| Compound | Symmetry | Method | Remark | Result |
|---|---|---|---|---|
| CsSc6Te8 | P-3 | DFT-r2SCAN | - | volume per atom 31 Å3/atom |
| YCu2ScO4 | R-3m | DFT-HSE06 | - | calculated VBM–CBM gap 3.7 eV |
| In15NbMo8O48 | Cmm2 | r2SCANh | the magnetic order is undecided | maximum local magnetic moment 0.50 Bohr magnetons; μ_0M_s 0.02 T |
| WMoO6 | P21 | r2SCAN+U+rVV10 | - | volume per atom 13 Å3/atom |
| LaBiO2Se(001) surface | I41/amd | DFT-r2SCAN | - | surface formation energy 0.7 J/m² |
| Mg3ZnTe4 | Pmn21 | DFT-HSE06 | - | calculated VBM–CBM gap 3.0 eV |
| ZnCN2 | P4122 | DFT-r2SCAN | - | total magnetic moment per atom 0.0 μ_B/atom |
| Mg2Zn | I4/mcm | DFT-r2SCAN | - | volume per atom 19 Å3/atom |
| V2Si4O13 | C2 | r2SCAN+U | - | enthalpy of formation -2.7 eV per atom |
| CsHf2V3O12 | P213 | DFT-r2SCAN | - | total magnetic moment per atom 0.0 μ_B/atom |
| LaCuAl3 | C2/m | DFT-r2SCAN | - | incompressibility 80 GPa |
| Rh2AlSn | P4/mmm | DFT-r2SCAN | - | calculated density 9.68 g/cc; crystal binding energy relative to isolated atoms 5.11 eV per atom; DOS(EF) 0.366 per eV per atom |
| Cu7GaAl6O14 | C2/m | DFT-r2SCAN | - | calculated VBM–CBM gap 2.1 eV |
| AcInO3(110) surface | Pnma | DFT-r2SCAN | - | surface formation energy 1.4 J/m² |
| Ba3MgSi2O8 | P-3m1 | DD-RSH-CAM with spin-orbit coupling | - | calculated VBM–CBM gap 8.3 eV |
| Cs3Li2SiAs3(001) surface | C2/m | r2SCAN+rVV10 | - | E_vac − E_VBM (semilocal DFT) 1.48 eV; χ (semilocal DFT) -0.04 eV |